Simulation summary

Crystal, Space group, Method, Remark, Result
PbSn3O8(011), Immm, DFT-r2SCAN, -, surface energy 1.29 J/m2
Ag4Zn3Al2, P-1, linear response in r²SCAN, -, electron-phonon coupling λ in r2SCAN 0.28
MgNi4O8, R-3m, Boltzmann equation in r²SCAN+U, without scattering by spins, ratio of the best direction's lattice thermal conductivity to the worst's at 300 K by the Boltzmann equation in r2SCAN+U 4.59; lattice thermal conductivity in its worst direction at 300 K by the Boltzmann equation in r2SCAN+U 9.68 W/(m K); mean lattice thermal conductivity at 300 K by the Boltzmann equation in r2SCAN+U 32.86 W/(m K)
Cu3SbTe4, C2/m, r²SCAN+rVV10, -, ratio of the second-greatest to the greatest of the three principal plasma energies 0.80; share of sunlight that a flat surface absorbs 36 %; transmittance of daylight through a film 10 nm thick 20 %; plasmonic quality −ε1/ε2 at 633 nm 0.38; reflectance at 633 nm 64 %; contrast of the reflectance between polarisations at 633 nm 13 points